With HSE06 hybrid DFT, we obtain for Zn3TeS2 in Cmc21 an average volume per atom of 22.6 Å³/atom. With optB86b-vdW, we obtain for hexagonal Y2O2S in P-3m1 an average volume per atom of 16.3 Å³/atom. With r2SCAN meta-GGA, we obtain for Sc2W3Al2Si2 in Pnma an average volume per atom of 16.2 Å³/atom. With HSEsol, we obtain for Hg3In2Se6 in C2 an average volume per atom of 28.0 Å³/atom.